[harmonic transition-state theory on rev-vdW-DF2] the reaction NiCp2* → Ni(cyclo[CCHCHCHCH])(Cp)* + H* on Ni/Si-terminated NiSi(111) precovered with 7.8 Ni per nm², 1.54 nm² cell (remark: this method missed its lab check on clean surfaces' barriers; an adsorbate's ring lies on the surface, and has nearly left its metal; the barrier may be far too high, as the path may not begin at the reactant's lowest pose; may be too fast, as any rise to the separated fragments isn't counted): log10(kf/s⁻¹) at 200 °C = 0.9, log10(kf/s⁻¹) at 300 °C = 3.1, log10(kf/s⁻¹) at 400 °C = 4.7
[transition-state theory with Eckart tunneling on PBE0-D3(BJ)//ωB97X-D3(BJ)] gas-phase protolysis MgCp2 + N2H4 → Mg(NH2NH)Cp + CpH (remark: the same calculation in ωB97M-V missed its lab check on rates): log10 of the high-pressure-limit rate constant (cm³ molecule⁻¹ s⁻¹) at 100 °C = -22.6, log10 of the high-pressure-limit rate constant (cm³ molecule⁻¹ s⁻¹) at 200 °C = -20.7, log10 of the high-pressure-limit rate constant (cm³ molecule⁻¹ s⁻¹) at 300 °C = -19.4, log10 of the high-pressure-limit rate constant (cm³ molecule⁻¹ s⁻¹) at 400 °C = -18.4